DFT results

1. ordered Mo0.25W0.75Te2 in P-6m2, no. 187: rev-vdW-DF2 volume 29.0 Å³ per atom
2. Sr2Cr2OSe2F2 in I4/mmm, no. 139, under 12 GPa: HSE06 volume 15.6 Å³ per atom
3. Cu3Au-type Ni3In, uniaxial [001] strain of -1.2%: PBEsol volume 12.5 Å³ per atom
4. GaAl2N3 in Imm2, no. 44: r2SCAN+D3(BJ) volume 10.6 Å³ per atom